formula & functional & transition-state Al–Cl bond length for the bond being broken [angstrom] & magnitude of the imaginary frequency at the transition state in the rigid-slab approximation [cm-1] & net QTAIM charge on the adsorbate in the transition state [e] & E$_{ZPE}$(TS) − E$_{ZPE}$(IS) [eV] \\
\hline
the reaction AlClI3* → AlI3* + Cl* on Al/Cu-terminated η2-CuAl(001) (axes b < c < a) & rev-vdW-DF2 & 3.03 & 24 & -1.30 & 0.00 \\
reaction AlBr$_{2}$Cl* → AlBr$_{2}$* + Cl* on Al-terminated D023-ZrAl$_{3}$(110) & rev-vdW-DF2 & 3.00 & 75 & -1.44 & -0.01 \\